Crystal; Case; Functional; Remark; Result
a shorted capacitor of wurtzite Al0.67Sc0.33N (0001) between Ti-ended TiB2(0001) electrodes; 8 cation planes thick, ordered alloy with zigzag chains of the rarer cation, AlB2-type TiB2 strained to fit the film, abrupt single-domain model, at the interface that the polarization points toward; r2SCAN+rVV10; "not checked against measurements; the electrode is strained by up to 6.8%"; "surface density of contacts between the film's Sc and the electrode's Ti 25.3 per nm²; smallest interatomic separation between film-side Sc and electrode-side Ti 2.88 angstrom; avg. contact length, film Sc to electrode Ti 3.76 angstrom; surface density of contacts between the film's Al and the electrode's Ti 21.7 per nm²; smallest interatomic separation between film-side Al and electrode-side Ti 3.03 angstrom; avg. contact length, film Al to electrode Ti 3.05 angstrom"
a shorted capacitor of wurtzite Al0.67Sc0.33N (0001) between Ti-ended TiN(111) electrodes; 8 cation planes thick, ordered alloy with zigzag chains of the rarer cation, at +2% biaxial strain, rock-salt TiN strained to fit the film, abrupt single-domain model, at the interface that the polarization points away from; r2SCAN+rVV10; not checked against measurements; "surface density of contacts between the film's Sc and the electrode's Ti 13.9 per nm²; smallest interatomic separation between film-side Sc and electrode-side Ti 2.67 angstrom; avg. contact length, film Sc to electrode Ti 3.18 angstrom"